Computed values

Crystal; Space group; Functional; Magnetic moment [μB/atom]
InAsS3; Pnma; r²SCAN+rVV10; 0.00
monoclinic Mg2GeS3; P21/m; HSE06+D3; 0.00
triclinic MgCdSi2AsP3; P1; DFT (r2SCAN); 0.00
orthorhombic GaAsHBr; Pmn21; r²SCAN+rVV10; 0.00